{"compound": "ordered Ta0.5Nb0.5N", "space_group": "Imm2, #44", "system": "-1% (001) biaxial strain", "method": "DFT (LDA)", "mean electron mass [m_e]": 0.43}
{"compound": "Co3 Hf2 Mn1", "space_group": "R-3m, #166", "method": "DFT-PBEsol", "longitudinal speed of sound in a polycrystal [km/s]": 5.089, "transverse speed of sound in a polycrystal [km/s]": 2.740, "elastic Debye temperature [K]": 385.6}